DFT results

[r2SCAN+rVV10 with HSE06 band edges] GaZnLa3Se7 (space group P6_3), Mg substitutional on La (remark: further charges may be stable): emission linewidth at room temperature for electron capture by the 0 charge state = 0.31 eV
[r2SCAN+rVV10] rock-salt LaAs (space group Fm-3m), (111) surface, ending in half a plane of La over As: outward displacement of the outermost La atoms relative to the slab centre = -0.36 Å
[r²SCAN] Al3.733Y0.267C3 (space group R-3m), random alloy (remark: The semilocal gap was 0.06 eV narrower at other k-points than at the end members' valleys, so the gap is too wide by about that): alloy mixing energy E_mix = 48.9 meV per atom, interaction parameter Ω = 1.374 eV per shared site, ρ = 3.16 g/cm^3, departure of the cell volume from Vegard's law (positive if larger) = 0.6 %
[r²SCAN] Ag2CrO6P (space group C2/m): enthalpy of formation = -1.57 eV per atom
[r²SCAN] Y2OS2 (space group P2_1/c), neutral missing Y atom, site 4e at 0.36 0.55 0.25, Y-rich: ΔEf without atomic relaxation = 11.08 eV, ΔM_tot = 1 μB
[r²SCAN] ZnTa2(P2O7)3 (space group P21/c), neutral Zn vacancy, Zn-rich: formation enthalpy = 9.27 eV
[r2SCAN+rVV10 with HSE06 band edges] ordered GeSe0.75S0.25 (space group P-1), Hf substitutional on Ge, site 2i at 0.24 0.62 0.62 (remark: further charges may be stable): (+2/+1) defect level above the top of the valence band = 0.73 eV, (+2/+1) defect level below the bottom of the conduction band = 0.73 eV
[r²SCAN] ordered Rb0.5Na0.5Li3SiO4 (space group C2/m), (001)-oriented surface, Rb-terminated, with 2 O beneath: surface energy = 0.63 J/m²